Simulation summary

ordered Sn$_{0.375}$Si$_{0.125}$Ge$_{0.5}$ (Cm), neutral germanium vacancy (site 8 of 8), 48-atom cell by r2SCAN+SOC (remark: doubtful: a label or description may not fit the structure that was computed) -> DOS within ~0.4 eV of E$_{F}$ 0.153 states/eV per atom
RhCu5Al6 (Cmmm) by GAM -> DOS within ~0.4 eV of E$_{F}$ 0.177 states/eV per atom
Nb$_{3}$W$_{3}$Mo (Cm), neutral tungsten vacancy (site 1 of 3), 28-atom cell by PBEsol -> DOS within ~0.4 eV of E$_{F}$ 0.694 states/eV per atom
Au$_{4}$In$_{3}$Sb (Pmm2), mercury substituting for gold (next to 2 Au, 3 In and 4 Sb), 12.5% Hg by WC (remark: doubtful) -> DOS within ~0.4 eV of E$_{F}$ 0.375 states/eV per atom
YCoSi (P4/nmm), neutral Y vacancy, 24-atom cell by HLE17 -> DOS within ~0.4 eV of E$_{F}$ 0.819 states/eV per atom
Ti$_{3}$TaN (Pm$\bar{3}$m), sulfur substituting for nitrogen, 1 in 8 by AM05 -> DOS within ~0.4 eV of E$_{F}$ 0.695 states/eV per atom
La$_{3}$PbC (R$\bar{3}$m), aluminum substituting for lead, 1 in 7 by HISS -> DOS within ~0.4 eV of E$_{F}$ 0.381 states/eV per atom
Ba$_{2}$CoPtO$_{6}$ (Fm$\bar{3}$m), iron substituting for cobalt, 1 in 4 by r2SCAN+rVV10 (remark: not the ground state) -> DOS within ~0.4 eV of E$_{F}$ 0.428 states/eV per atom, degree of spin polarisation around E$_{F}$ -80.25 %, net magnetic moment of the simulation cell (spin only) 21 μB, largest local spin magnetic moment μ$_{spin}$ 3.905 μB
LaCoIn5 (P4/mmm), Sr substituting for La, 1 in 4 by AM05 -> DOS within ~0.4 eV of E$_{F}$ 0.475 states/eV per atom
CaYO$_{4}$ (Cm) by AM05 -> DOS within ~0.4 eV of E$_{F}$ 0.845 states/eV per atom
Mg$_{4}$Ag$_{3}$Sn (R$\bar{3}$m) by LDA -> DOS within ~0.4 eV of E$_{F}$ 0.272 states/eV per atom
Hf2Co3Si4 (P21/c), neutral Co vacancy (6-fold site), 36-atom cell by HSE06 -> DOS within ~0.4 eV of E$_{F}$ 0.309 states/eV per atom